{"compound": "Pd3Ru2PtSi3", "space_group": "Amm2", "method": "GGA-PBE", "density of states within about 0.4 eV of the Fermi energy [states/eV per atom]": 0.594}
{"compound": "TaWC2", "space_group": "Pmm2", "system": "neutral C vacancy (next to 4 Ta and 2 W), 32-atom cell", "method": "GGA-PBE", "density of states within about 0.4 eV of the Fermi energy [states/eV per atom]": 0.498}
{"compound": "TaWSSe3", "space_group": "P3m1", "system": "Nb incorporated on the W sublattice, 11.1% Nb", "method": "GGA-PBE", "density of states within about 0.4 eV of the Fermi energy [states/eV per atom]": 0.403}
{"compound": "tetragonal hafnium dihydride", "system": "Sn incorporated on the Hf sublattice, 1 in 16", "method": "r²SCAN", "density of states within about 0.4 eV of the Fermi energy [states/eV per atom]": 0.227}
{"compound": "KMnAs", "space_group": "P4/nmm", "system": "neutral K vacancy, 24-atom cell", "method": "GGA-PBE", "density of states within about 0.4 eV of the Fermi energy [states/eV per atom]": 0.228, "total magnetic moment per cell [Bohr magnetons]": 0.001, "highest spin magnetic moment among all atomic sites [Bohr magnetons]": 3.776}
{"compound": "CaCuP", "space_group": "P63/mmc", "method": "GGA-PBE", "remark": "doubtful", "density of states within about 0.4 eV of the Fermi energy [states/eV per atom]": 0.119}
{"compound": "Sn2SSeTe2", "space_group": "P3m1", "method": "LDA", "density of states within about 0.4 eV of the Fermi energy [states/eV per atom]": 0.352}
{"compound": "Pb3CdSn2Te6", "space_group": "Cmmm", "method": "GGA-PBEsol", "density of states within about 0.4 eV of the Fermi energy [states/eV per atom]": 0.116}
{"compound": "cubic zirconium carbide", "system": "P incorporated on the C sublattice, 1 in 16", "method": "LDA", "density of states within about 0.4 eV of the Fermi energy [states/eV per atom]": 0.178}
{"compound": "Mg5Au2Zn5", "space_group": "Pm", "method": "PW91", "density of states within about 0.4 eV of the Fermi energy [states/eV per atom]": 0.317}
{"compound": "TiIrO4", "space_group": "Cmmm", "system": "neutral H in an interstitial position, 24-atom cell", "method": "GGA-PBE", "density of states within about 0.4 eV of the Fermi energy [states/eV per atom]": 0.318}
{"compound": "NbW3", "space_group": "Fm-3m", "method": "AM05", "density of states within about 0.4 eV of the Fermi energy [states/eV per atom]": 0.396, "isotropic shear modulus μ (Hill approximation) [GPa]": 129.0, "E_VRH [GPa]": 337.2, "highest phonon frequency at q = 0 for the cell used in the calculation [1/cm]": 249.1, "mixing energy relative to Nb and W in the Im-3m structure [meV atom⁻¹]": -71.53, "Poisson's ratio (Voigt–Reuss–Hill average)": 0.307}
{"compound": "Heusler TiAlRu2", "space_group": "Fm-3m", "method": "SCAN", "remark": "doubtful", "density of states within about 0.4 eV of the Fermi energy [states/eV per atom]": 0.698}
{"compound": "Ti7Nb3Si6", "space_group": "P-62m", "system": "Zr incorporated on the Ti sublattice (15-fold site), 1 in 14", "method": "r²SCAN", "density of states within about 0.4 eV of the Fermi energy [states/eV per atom]": 0.723}
{"compound": "YB2C2", "space_group": "C2/m", "method": "GGA-PBE", "density of states within about 0.4 eV of the Fermi energy [states/eV per atom]": 0.173}
{"compound": "Ti3C2F", "space_group": "P-4m2", "system": "P incorporated on the C sublattice, 1 in 8", "method": "GGA-PBEsol", "density of states within about 0.4 eV of the Fermi energy [states/eV per atom]": 0.683}
{"compound": "TiB", "space_group": "Pnma", "system": "neutral B vacancy, 32-atom cell", "method": "GGA-PBE", "density of states within about 0.4 eV of the Fermi energy [states/eV per atom]": 0.608}
{"compound": "Zr4C3N", "space_group": "R-3m", "system": "neutral C vacancy (site 2 of 2), 32-atom cell", "method": "GGA-PBEsol", "density of states within about 0.4 eV of the Fermi energy [states/eV per atom]": 0.239}
{"compound": "AlGaCO", "space_group": "Pm", "method": "r²SCAN+D3(BJ)", "density of states within about 0.4 eV of the Fermi energy [states/eV per atom]": 0.087}
{"compound": "ZrTaNbMo3C6", "space_group": "Pm", "method": "PW91", "density of states within about 0.4 eV of the Fermi energy [states/eV per atom]": 0.424}
{"compound": "CV2", "space_group": "P-3m1", "method": "r²SCAN", "density of states within about 0.4 eV of the Fermi energy [states/eV per atom]": 0.526}
{"compound": "NaLiBa6N2", "space_group": "P-6m2", "method": "GGA-PBEsol", "density of states within about 0.4 eV of the Fermi energy [states/eV per atom]": 0.795}
{"compound": "HfNb2CN2", "space_group": "P-3m1", "system": "Zr substituting for Hf, 1 in 4", "method": "GGA-PBEsol", "density of states within about 0.4 eV of the Fermi energy [states/eV per atom]": 0.361}
{"compound": "Al4Hf2C5", "space_group": "C2/m", "method": "GGA-PBE", "density of states within about 0.4 eV of the Fermi energy [states/eV per atom]": 0.149}
{"compound": "LaB6", "space_group": "Pm-3m", "system": "Zr substituting for La, 1 in 4", "method": "SCAN", "density of states within about 0.4 eV of the Fermi energy [states/eV per atom]": 0.130}
{"compound": "1H-CaAlSi", "system": "Sn incorporated on the Si sublattice, 1 in 8", "method": "r²SCAN", "density of states within about 0.4 eV of the Fermi energy [states/eV per atom]": 0.327}
{"compound": "HfTi2Nb2N5", "space_group": "C2/m", "method": "GGA-PBEsol", "density of states within about 0.4 eV of the Fermi energy [states/eV per atom]": 0.407}
{"compound": "ordered Hf0.4Ti0.6N", "space_group": "I4/mmm", "method": "LAK", "density of states within about 0.4 eV of the Fermi energy [states/eV per atom]": 0.389}
{"compound": "ordered TaAs0.5P0.5", "space_group": "Imm2", "system": "Si incorporated on the P sublattice, 1 in 9", "method": "GGA-PBE", "remark": "doubtful: the average over energy may be far from the value at the Fermi level itself, and can even change the other way", "density of states within about 0.4 eV of the Fermi energy [states/eV per atom]": 0.226}
{"compound": "ZrTi2N3", "space_group": "C2/c", "method": "SCAN", "density of states within about 0.4 eV of the Fermi energy [states/eV per atom]": 0.402}
{"compound": "NbW3S4Se4", "space_group": "P3m1", "system": "P incorporated on the Se sublattice (site 2 of 4), 8.33% P", "method": "GGA-PBEsol", "density of states within about 0.4 eV of the Fermi energy [states/eV per atom]": 0.223}
{"compound": "TaTeF2", "space_group": "P4/mmm", "system": "neutral F vacancy, 32-atom cell", "method": "GGA-PBEsol", "density of states within about 0.4 eV of the Fermi energy [states/eV per atom]": 0.520}